Computed values

Ti2CSb (space group R-3m) | LDA (VWN) | density of states within about 0.2 eV of the Fermi level: 0.867 states/eV per atom | mean Fermi velocity: 3.683 10⁵ m/s
Cu3NiCo2 (11-20) surface (space group P3m1), film 7.4 angstroms in thickness | SCAN+rVV10 | work function: 4.48 eV